First-principles data

[B2GP-PLYP-D3(BJ)//ωB97X-D3(BJ)] gas-phase dissociative electron attachment e⁻ + Se(OEt)2 → Se(OEt)⁻ + OEt (remark: not checked against measurements; a structure keeps a stray imaginary mode): E_th (thermochemical, 0 K) = 0.62 eV
[ωB97M-V//ωB97X-D3(BJ)] the gas-phase ion-pair formation e⁻ + Zn(OSiH3) → Zn⁺ + SiH3O⁻ + e⁻ (remark: not checked against measurements): E_th (thermochemical, 0 K) = 8.26 eV
[CCSD(T)//ωB97X-D3(BJ)] gas-phase dissociative ionization e⁻ + SeMe(NCO) → SeMe⁺ + NCO + 2 e⁻ (remark: not checked against measurements): E_th (thermochemical, 0 K) = 11.48 eV
[PBE0-D3(BJ)//ωB97X-D3(BJ)] reaction C4H2(g) + e⁻ → CHCCC(g) + H⁻(g), parent molecule: butadiyne (remark: not checked against measurements): E_th (thermochemical, 0 K) = 4.89 eV